Calculated properties

Crystal	Space group	Case	Theory	Remark	Density of electronic states g(E) within roughly 0.2 eV on either side of the Fermi level [states/eV per atom]
ScGe	-	(001) film, about 10 Å thick, with Lu for the outermost Sc	LDA	-	0.681
Al1 La1 Si2	P-3m1	(11-20) face, 6.2-Å-thick slab	HISS+SOC	doubtful	0.212
PtCu4	I4/mmm	-	SG4	-	0.334
ZrCuGe	P4/nmm	-	BEEF-vdW	-	0.405
Ge3 Si3 Ta2 Ti1	C2	(001) face, 6.7-Å-thick slab	r2SCAN+rVV10	-	0.843
Ag2 Ba1	P6/mmm	(11-20) face, 9.6-Å-thick slab	r2SCAN+SOC	doubtful	0.447
Ir5 Ru1	Cmmm	(100) face, 7.6-Å-thick slab	LDA	-	1.380
Ba2 Cu3 O5	Cmmm	(100) face, 7.9-Å-thick slab	r²SCAN	-	0.745
Ag1 Al1 Y1	P-62m	(10-10) face, 6.2-Å-thick slab	PBEsol	doubtful	0.844
Co1 Rh2 W1	-	slab cut parallel to the (100) plane, thickness ≈ 8 Å, indexed as {0001} in the underlying hexagonal cell, Cu substituted for the outermost Co	PBEsol	-	0.806
Hf1 S2 Te2 Zr1	C2/m	2D form, 2 ML	MS-PBEl	-	0.131
Mo1 Rh4 Zr5	P4/mmm	(110) face, 9.3-Å-thick slab	HSE06	doubtful	0.491